First-principles data

compound  space group  case  theory  remark  result
monoclinic Ga4B3As7  Cm, No. 8  Zn_Ga (site 3 of 4), 1 in every 12 substituted  GGA-PBEsol  doubtful  net spin magnetisation per cell 0.239 μ_B; maximum site-projected spin moment 0.023 μ_B
rhombohedral BaSr2Cu  R3m, No. 160  Hf_Sr (site 1 of 2), 1 in every 14 substituted  GGA-PBEsol  -  DOS near E_F (about ±0.4 eV) 1.083 states/eV per atom
hexagonal InGaS2  P63mc, No. 186  Vac_Ga^{×}, pure-element reservoirs, 32-atom supercell  MACE-MPA-0+D3(BJ) (machine-learned potential)  -  E_f 2.57 eV
Y2Sc3InN6  Pmm2  neutral Sc-on-Y antisite (site 2 of 2), 24-atom cell, from the pure elements  DFT-LDA  doubtful: it includes the strain energy of another functional's geometry  E_f -0.21 eV